Simulation summary

r2SCAN+rVV10 predicts that orthorhombic Ti3O4F3 (Pmmm, orthorhombic) has a ρ_calc of 3.54 g/cm3, an E_compound − E_competing phases of 58 meV/atom, an energy of cohesion of 6.34 eV per atom and an electronic density of states at the Fermi level N(EF) of 0.26 per eV per atom. r²SCAN predicts that monoclinic ZnK2SiTe4 (C2, monoclinic) has a ρ_calc of 3.92 g/cm3, an E_compound − E_competing phases of 19 meV/atom and an energy of cohesion of 2.84 eV per atom.